Q: What does r²SCAN+rVV10 give for Fm-3m YN(100) on R-3m BaGeF6(11-20)?
A: The work of separation is 0.57 J/m², the shortest distance across is 2.45 Å and the interface dipole is -0.10 eV.

Q: What does r²SCAN+rVV10 give for a film of GaP(110) [F-43m] on CuAlS2(110) [I-42d]?
A: The work of separation is 1.69 J/m², the shortest distance across is 2.21 Å and the interface dipole is -0.11 eV.

Task: estimate the r²SCAN+rVV10 result for the Cu(111)–TiO2-terminated cubic perovskite-structured BaTiO3(001) interface (remark: this method failed a lab check: a work of adhesion's change between two substrates).
Answer: work of separation 1.18 J/m², work of adhesion (at most twice the metal's surface energy) 1.18 J/m² and contact angle 111 degrees

Task: estimate the r²SCAN+rVV10 result for the Ag(001)–wolframite-structured MgWO4(010) interface (remark: this method failed a lab check: a work of adhesion's change between two substrates).
Answer: work of separation 0.56 J/m², work of adhesion (at most twice the metal's surface energy) 0.56 J/m² and contact angle 125 degrees